Calculated properties

α-cristobalite SiO2(101) with 4.9 single silanols per nm², band of the bend of OH bonded to Si and Ta (mixed with the Si-O stretch of OH bonded to Si and Ta; motion of the slab's own bonds; one mode per cell) at the reacting site before the step Ta-O-H* + HfCl4 → Ta-O-HfCl3* + HCl (earlier: TaCl5 binds at O-H and loses Cl as HCl, then H2O replaces the grafted group's Cl with OH, releasing HCl (four times)), 1.6 nm² cell / PBEsol (remark: not checked against measurements; rough, from few k-points) / IR band intensity per simulation cell (sum over both field directions parallel to the surface) 9.9 km/mol